First-principles data

## manganese metal (space group Fm3̄m, cubic), pressurized to 8 GPa
LDA results
remark: doubtful
electronic density of states near the Fermi level (within about 0.2 eV): 1.475 states/eV per atom
mean carrier speed at the Fermi energy: 4.073 10⁵ m/s

## lanthanum oxyselenide (space group P3̄m1, trigonal), +2% [0001] uniaxial strain, lateral dimensions fixed
PBEsol results
remark: doubtful
average electron effective mass: 0.79 m0

## tungsten telluride, free-standing 2D crystal, strained -1% along both in-plane axes
PBEsol results
VBM depth below vacuum: 4.73 eV

## Fe6CoNi (space group P4/mmm)
PET-OMat-S (machine-learned potential) results
G_Hill: 76.68 GPa
Hill Young's modulus E_H: 198.9 GPa
elastic constant C11: 290.9 GPa
elastic constant C12: 68.15 GPa
elastic constant C13: 133.8 GPa
elastic constant C33: 215.4 GPa

## W₂Mo₂S₇Se (space group Pm, monoclinic)
PET-OMAD-S+D3(BJ) (machine-learned potential) results
formation energy from the elements: -1.01 eV per atom

## Sr2HfSnO6 (space group C2/m)
SevenNet-0+D3(BJ) (machine-learned potential) results
remark: without LO-TO splitting
highest Γ-point phonon frequency: 761 cm^-1

## B2 cobalt monoaluminide (space group Pm3̄m, cubic), pressurized to 20 GPa
revPBE results
V/N: 10.7 Å³/atom

## β-Ge3N4 (space group P63/m), started as P63
PBEsol results
energy per atom referenced to the P63/m structure: 0.00 meV per atom